monoclinic NpSe$_2$S (No. 11) by r2SCAN+rVV10 shifted to the HSE06 gap -> n (λ = 589 nm, E nearly ⊥ ab) 3.09, n$_b$(589 nm) 3.36, index of refraction at 8° to the a-axis for a wavelength of 589 nm 3.52
orthorhombic BaLaAuSi$_3$ (barium lanthanum gold silicide) (No. 69) by DFT (r2SCAN) -> number of 5p electrons per barium atom in filled states 6.0, occupied Ba 5p band center relative to the Fermi level -13.53 eV, number of 5d electrons per lanthanum atom in filled states 2.2, occupied La 5d band center relative to the Fermi level -2.29 eV, number of 4f electrons per lanthanum atom in filled states 0.1, occupied La 4f band center relative to the Fermi level -1.92 eV